PBE gives niobium incorporated on the titanium sublattice (Nb_Ti) (site 1 of 3) in Ti₃HfO₈ (#8) (x_Nb = 16.7%) a lattice constant a of 10.68 Å, a lattice constant b of 3.906 Å, a lattice constant c of 7.758 Å, a mean distance from the doped site to its 6 nearest neighbours of 1.998 Å and a change in volume per atom of 1.744 %.